Simulation summary

Formula	Functional	Transition-state C–N bond length for the bond being broken [angstrom]	ν_imag of the transition state (magnitude, slab frozen) [cm^-1]	net charge on the adsorbate at the saddle point (Bader partitioning) [e]	ZPE(TS) − ZPE(reactant state) [eV]
CN* dissociation to C* and N* on the Ni/Si termination of NiSi(111)	rev-vdW-DF2	2.06	325	-3.24	-0.04
reaction CNH* → NH* + C* on Si-terminated hexagonal MoSi2(10-11)	rev-vdW-DF2	2.16	359	-3.04	-0.09
dissociation of adsorbed HCN into CH* and N* on Al-terminated θ-CuAl2(001)	rev-vdW-DF2	2.21	305	-3.25	-0.06
the reaction CH2NH* → CH2* + NH* on Al/Co-terminated CoAl(110)	rev-vdW-DF2	1.95	549	-1.57	-0.10